Calculated properties

According to DFT (r2SCAN), the (10-11) surface of MnNb3S6 (P6322) (ending in Nb over S, S, Nb, S, S, Nb, S, S, Nb, S and Mn) has a vacuum work function of 4.58 eV.
According to r²SCAN with HSE06 band edges, an O monovacancy (V_{O}) in alpha-NdB3O6 (Wyck. 8f, x/a = 0.11, y/b = 0.11, z/c = 0.71) (remark: 4f levels left out) has a (2+/0) thermodynamic transition level above the valence band edge of 3.75 eV, a (2+/0) thermodynamic transition level below the conduction band edge of 3.63 eV, a (0/-) thermodynamic transition level above the valence band edge of 6.12 eV, a (0/-) thermodynamic transition level below the conduction band edge of 1.26 eV, a (-/2-) thermodynamic transition level above the valence band edge of 6.27 eV and a (-/2-) thermodynamic transition level below the conduction band edge of 1.11 eV.
At the hybrid DFT (HSE06) level, a native O interstitial (O_{i}) in Ba3ZnPtO6 (R-3c, rhombohedral) shows a (+/0) thermodynamic transition level above the valence band edge of 0.39 eV, a (+/0) thermodynamic transition level below the conduction band edge of 3.92 eV, a (0/2-) thermodynamic transition level above the valence band edge of 2.06 eV and a (0/2-) thermodynamic transition level below the conduction band edge of 2.25 eV.
According to DFT (r2SCAN), the Sc–Li complex (Sc_{Mg}–Li_{Mg}) in MgO (Fm-3m, cubic) has a binding energy Eb (Li_{Mg}′ + Sc_{Mg}^{•} → (Li_{Mg}-Sc_{Mg})^{×}, positive = bound) of 0.54 eV.
At the DFT (r2SCAN) level, EuDyCuS3(100) surface (Pnma, orthorhombic) (S-terminated, with Dy and S beneath, from the bulk band edges) (remark: 4f levels left out) shows an E_vac − E_VBM of 3.98 eV.
At the DFT (r2SCAN) level, Bi5Ir2O12 (C2/m, monoclinic) shows a net magnetic moment μ of 0.00 μ_B/atom.
At the r²SCAN+rVV10 with HSE06 band edges level, a N substitutional on S (N_{S}) in ordered CdSe0.5S0.5 (P3m1, trigonal) (under the most favorable growth conditions for the defect) shows a defect formation energy at the valence band maximum (q = +2) of 3.34 eV, a defect formation energy at the valence band maximum (q = 0) of 3.53 eV and a defect formation energy at the valence band maximum (q = -1) of 3.83 eV.
According to DFT (r2SCAN), the (001) surface of ThAu2Ge2 (I4/mmm) (ending in half a plane of Au over Ge) has an out-of-plane displacement of outer gold atoms (positive away from the slab centre) of -0.72 Å.
At the hybrid DFT (HSE06) level, a Mg substitutional on La (Mg_{La}) in stillwellite-type LaSiBO5 (P31, trigonal) (remark: further charges may be stable) shows a (0/-) thermodynamic transition level above the valence band edge of 0.86 eV and a (0/-) thermodynamic transition level below the conduction band edge of 6.32 eV.
According to r²SCAN with HSE06 band edges, a Te-on-Sn antisite (Te_{Sn}) in SnTe3O8 (Ia-3, cubic) (remark: further charges may be stable) has a photoluminescence linewidth at 300 K for recombination of a conduction-band electron with the defect in charge state +1 of 0.68 eV.
According to hybrid DFT (HSE06), a random alloy of SnSe1.848O0.152 (P-3m1) has a computed Eg^SOC of 1.35 eV, a smallest vertical energy gap at the Brillouin-zone points calculated of 2.02 eV, a computed bandgap bowing coefficient b of 5.25 eV and a bowing parameter with spin-orbit coupling of 4.75 eV.
According to r²SCAN+rVV10, ordered Hg0.5Cd0.5S(11-20) surface (R3m, rhombohedral) (HgCdS2-terminated, with HgCdS2 beneath, from the bulk band edges) has an E_vac − E_VBM of 5.93 eV.